The (110) surface of CsRb4Br5 in I4/mmm (13.9 Å film) was studied in HSE06 hybrid DFT, where its calculated smallest direct gap equals 5.252 eV.
Within HISS, a (100)-oriented surface of PtNi₆Zn₂ in C2/m (7.6 Å thin film) is found to have a net magnetic moment of 0.63 μB/atom.
A (110) film of WNi2 (about 11 Å thick ({111} on the underlying cubic axes), with Fe for the outermost Ni) was studied in HSE06 hybrid DFT (remark: doubtful), where its work function equals 5.32 eV.
Within DFT (PBEsol), a neutral oxygen vacancy (site 1 of 3) in InScO₃ in R3m (relative to the pure elements, supercell of 35 atoms) is found to have a formation energy of 6.28 eV.
Within PET-OMat-S (machine-learned potential), Sn3Ge3Se4Te2 in Cm is found to have a bulk modulus of 30 GPa.
Fe4Ni3 in P-1 was studied in HSE06 hybrid DFT (remark: doubtful: the cells may be in different spin or electronic states, so their differences needn't come from the stated change), where its density of states within about 0.4 eV of the Fermi level equals 0.324 states/eV per atom, its spin polarisation near the Fermi level equals -36.17 % and its largest spin moment on one atom equals 3.286 μB.
Within r2SCAN+rVV10, aluminum-site lead in GaAl₂BP₄ in Amm2 (1 in every 8 substituted) is found to have a substitution energy of 2.95 eV.
Within r2SCAN+D3(BJ), the (101) surface of Rb4SSe in P4/mmm (18.0 Å film) is found to have an ionization energy of 3.06 eV.
A thin (100)-oriented layer of Sr₂ZnPAs (~14 Å thick, indexed on the ordered crystal's axes, outermost P replaced by N) was studied in DFT (PBEsol), where its ionization energy equals 2.64 eV.
Within vdW-DF-cx, a (112̄0)-oriented surface of ordered Ga₀.₂Al₀.₈As₀.₂Sb₀.₈ in R3m (6.4 Å thin film) is found to have an ionization energy of 5.06 eV.
Within HSE06 hybrid DFT, a neutral thorium vacancy in ThCoSb in F4̄3m (simulation box of 48 atoms) (remark: doubtful) is found to have a calculated widest gap near the Fermi level of 0.476 eV.
Within SevenNet-l3i5 (machine-learned potential), Ca₄Mg in P4̄2₁c is found to have a bulk modulus of 16 GPa.
Nitrogen-site oxygen (next to 4 Hf and 2 W) in HfW₃N₂ in P4mm (1 in every 8 substituted) was studied in r2SCAN meta-GGA, where its lattice constant a equals 3.102 Å, its lattice constant c equals 7.849 Å, its mean distance from the doped site to its 6 nearest neighbours equals 2.267 Å and its change in volume per atom equals 0.122 %.
ZrRh₂ in Pnma was studied in MACE-MPA-0 (machine-learned potential), where its lowest optical phonon at the zone centre (negative if imaginary) equals 65.68 cm⁻¹.
The (110) surface of Ag4TeSe5 in I4/m (6.2 Å film) was studied in rMS-RPBEl, where its density of states within about 0.2 eV of the Fermi level equals 0.581 states/eV per atom.
Within DFT (PBEsol), a (101̄0)-oriented surface of Hf₃Ti₃Ge₂Si in P6̄2m (6.0 Å thin film) is found to have a work function of 3.91 eV.
Within DFT (PBEsol), Mg₂LaCd₃ in Amm2 (remark: doubtful: the cell and its end members may not have kept one structure) is found to have an energy of mixing from MgLa2 and MgCd2 in the I4/mmm structure of -103.1 meV/atom.
A (100)-oriented surface of ordered In₀.₅Ga₀.₅Sb in Pmn2₁ (11.1 Å thin film) was studied in HSEsol, where its calculated smallest direct gap equals 1.079 eV. Experimentally, bulk In0.5Ga0.5Sb (alloy, F-43m) has a band gap of 0.43 eV.
The (001) surface of NiCuAl in Cmcm (7.6 Å film) was studied in HSE12s (remark: doubtful: it includes the strain energy of another functional's geometry), where its surface energy equals 1.88 J/m2.
Neutral copper on the manganese site in MnCu₄In in P6₃mc (simulation box of 36 atoms) was studied in HSE06 hybrid DFT, where its density of states within about 0.4 eV of the Fermi level equals 0.255 states/eV per atom, its spin polarisation near the Fermi level equals 3.80 %, its net spin moment of the cell equals 21 μB and its largest spin moment on one atom equals 4.482 μB.
Within SG4, a thin (010)-oriented layer of IrRh₂In₃ (~13 Å slab cut parallel to the {110} planes of the cubic parent structure) is found to have a work function of 4.58 eV.
A (010)-oriented surface of Cd₂HgS₂Te in Imm2 (12.9 Å thin film) was studied in MGGAC, where its electron affinity equals 4.08 eV.
A neutral indium interstitial in La₃RhPt₂In₃ in P31m (simulation box of 27 atoms) was studied in SOGGA (remark: doubtful: a label or description may not fit the structure that was computed), where its density of states within about 0.4 eV of the Fermi level equals 0.622 states/eV per atom.
Within r2SCAN meta-GGA, a (110)-oriented surface of Pt₃Sb₂ in Ibam (22.3 Å thin film) is found to have a surface energy of 1.38 J/m2.